Within LDA on r2SCAN+rVV10 geometries, a polar o-phase (Pca21) HfO2 (111) film with 2 layers of metal ions and vacuum on both sides (1×2 slab, polar c axis, 1 extra O²⁻ on the as-cut positive face and as many missing from the as-cut negative face per 90 Å² cell) (remark: not checked against measurements; the film left that phase as it relaxed, and what it became depends on the search) is found to have an excess energy per surface area (mean of both faces, relative to the crystal) of 1.373 J/m², an energy relative to the bulk monoclinic (P21/c) phase of 1010.8 meV per cation, an energy change from the bare film (per pair of charges put on the faces, negative if favorable) of -1.712 eV and a vacuum level at the polarization's positive face minus that at its negative face of 0.03 eV. Within LDA on r2SCAN+rVV10 geometries, a polar o-phase (Pca21) Hf0.5Zr0.5O2 (101) film with 8 layers of metal ions and vacuum on both sides (c as the polar axis, Hf layers alternating with Zr layers, each surface carrying 2 adsorbed H2O per 37 Å²) (remark: not checked against measurements; includes the effect of the field from its faces' net charge; it may have no barrier to the lower form; only metastable) is found to have an excess energy per surface area (mean of both faces, relative to the crystal and free H2O at 0 K) of 0.319 J/m².